[DFT-r2SCAN] cinnabar-type mercury(II) telluride, Pt dopant on a Hg site, 1 in 12: energy of substitution = 0.6 eV
[PBEsol+D3(BJ)] trigonal In4P3As (P3m1, trigonal), Si dopant on an As site (site 1 of 2), 1 in 6 (remark: doubtful: it includes the strain energy of another functional's geometry): energy of substitution = 1.5 eV